Computed values

HSE06 predicts that O_i in low-density a-InGaZnO4 (ρ = 5.53 g/cm³) (at a site where it rests at charge 0 as a peroxide ion, with O bonded to Zn at 2.06 Å, Ga at 2.23 Å, In at 2.43 Å, and O bonded to Zn at 2.03 Å, In at 2.19 Å) (remark: a learned potential made the glass; not checked against measurements, and a related check on crystals missed; a single hole may be bound too weakly; one site in one model) has an effective correlation energy U of -0.02 eV. rev-vdW-DF2 gives HCOOH* → COOH* + H* on Mo(110) already carrying 6.2 × 10¹⁴ O adatoms/cm² (A = 1.12 nm²) (remark: this method missed its lab check on clean surfaces' barriers; the layer rearranges into a higher form than its reference, and a lower one may exist; the barrier may be too high, as the path starts above the reactants' lowest state) a forward barrier E_a,fwd, referenced to the adsorbed reactant of 0.37 eV. rev-vdW-DF2//r²SCAN+rVV10 predicts that the reaction HfCl4 → HfCl3* + Cl* at a full inhibitor layer of 1,2,4-triazole (bound by triazole → C2H3N3*; 3.8 per nm²) on Ru (0001), bare (supercell area of 1.57 nm²) (remark: not checked against measurements; the inhibitors move aside, over an unknown barrier) has an energy of the adsorbed products relative to the separated reactants of -1.86 eV. LAK + Boltzmann transport with a constant mean free path predicts that cubic Bi2Pt3S2 (space group #199) (r²SCAN geometry) (remark: the same calculation in r2SCAN missed its lab check) has an ordinary low-field Hall coefficient R_H at 295 K (negative for electrons) of 1.35 ×10⁻¹⁰ m³/C.